{"compound": "Ca3Ni2Si4O14", "space_group": "C2/c", "method": "r²SCAN+U", "shear modulus G [GPa]": 46.7, "elastic modulus [GPa]": 122, "Poisson ratio": 0.31, "crystal density [g/cc]": 3.63, "modulus of hydrostatic compression [GPa]": 105, "universal anisotropy index A^U": 0.80}
{"compound": "LaRhAl5", "space_group": "P4/mmm", "method": "r²SCAN", "density of states at the Fermi energy [per eV per atom]": 0.25}
{"compound": "Ba3S4Br2", "space_group": "C2/c", "method": "r²SCAN", "r²SCAN energy gap without spin-orbit interaction [eV]": 2.54}
{"compound": "Cu2Pd3O8", "space_group": "C2/m", "method": "r²SCAN shifted to the HSE06 gap", "computed onset energy in excess of the band gap Eg [eV]": 0.25, "threshold energy for direct absorption of 10 per micrometer [eV]": 2.39, "direct optical absorption coefficient α at λ = 589 nm [per μm]": 0.00, "ideal PCE at 0.5 μm absorber thickness (direct transitions only) [%]": 13.3}
{"compound": "C8H3Cl2FN2", "space_group": "P2_1/c", "method": "r²SCAN+rVV10", "electron DOS effective mass [m_0]": 14, "Nc at 300 K [cm⁻³]": 1.4e+21, "energy separation to the next conduction band [eV]": 0.00, "hole effective mass [m_0]": 3.1, "hole density-of-states effective mass [m_0]": 5.3, "effective density of states in the valence band at 300 K [cm⁻³]": 3.1e+20}
{"compound": "C18H22N4O8", "space_group": "P-1", "method": "r²SCAN+rVV10", "formation energy [eV/atom]": -0.34}
{"compound": "CuAlP2S6", "space_group": "R3", "method": "r²SCAN+SOC", "energy separation of the spin-split valence bands [meV]": 22, "conduction-band spin splitting [meV]": 0.00}
{"compound": "La4ZnSi3", "space_group": "Pmm2", "method": "r²SCAN", "main component Vzz of the EFG tensor at Zn [×10²¹ V/m²]": 4.24, "asymmetry parameter of the electric field gradient at Zn": 0.35, "Zn quadrupolar coupling magnitude [MHz]": 12.5, "highest-frequency Zn NQR line [MHz]": 3.67}
{"compound": "Mg3Ga13", "space_group": "Amm2", "method": "r²SCAN", "atomic volume [Å³/atom]": 18.0}
{"compound": "La3Pd2Al9", "space_group": "Immm", "method": "r²SCAN", "stiffness matrix element C11 [GPa]": 167, "stiffness matrix element C12 [GPa]": 55.9, "stiffness matrix element C13 [GPa]": 47.4, "stiffness matrix element C22 [GPa]": 92.8, "stiffness matrix element C23 [GPa]": 58.4, "stiffness matrix element C33 [GPa]": 157}
{"compound": "SmCu4Ag", "space_group": "F-43m", "method": "r²SCAN", "R(450 nm) [%]": 50, "R(550 nm) [%]": 59, "R(633 nm) [%]": 59, "R(650 nm) [%]": 59}
{"compound": "Fe2Ni3Pt2", "space_group": "C2/m", "method": "r²SCAN", "remark": "metallic, and in good metals electrons carry most of the heat", "K/μ": 3.03, "longitudinal speed of sound [km/s]": 4.87, "transverse acoustic velocity [km/s]": 2.33, "average sound velocity [km/s]": 2.62, "Debye characteristic temperature [K]": 336, "amorphous limit of the lattice thermal conductivity [W/(m·K)]": 0.98}